Computed values

Bi$_{2}$Zr$_{5}$O$_{13}$ in P2$_{1}$/c by PBEsol → theoretical band gap 2.5 eV
aluminum metaborate in P2$_{1}$/c by HSE06 → theoretical band gap 7.1 eV
Si$_{8}$BC$_{6}$N in P2$_{1}$/m by HSE06 → theoretical band gap 0.6 eV
AlRhO3 in R3c by HSE06 → theoretical band gap 3.6 eV
Pb$_{2}$VO$_{4}$ in P4$_{2}$/mbc by HSE06 → theoretical band gap 2.2 eV
CaGe$_{2}$O$_{5}$ in Pbcn by HSE06 → theoretical band gap 4.4 eV
Ca$_{2}$LaYGa$_{2}$O$_{8}$ in Pmc2$_{1}$ by HSE06 → theoretical band gap 5.2 eV
Rb$_{4}$Nb$_{4}$Mo$_{3}$O$_{14}$ in P-6 by HSE06 → theoretical band gap 1.9 eV
scheelite-type thallium(I) perrhenate by HSE06 → theoretical band gap 4.1 eV
YSnO2F in P4/nmm, No. 129 by G0W0 with spin-orbit coupling → theoretical band gap 3.5 eV
Cu2ThTi2O7 in Pnnm by HSE06 → theoretical band gap 2.0 eV
gadolinium oxycarbonate in Cmcm by HSE06 → theoretical band gap 5.8 eV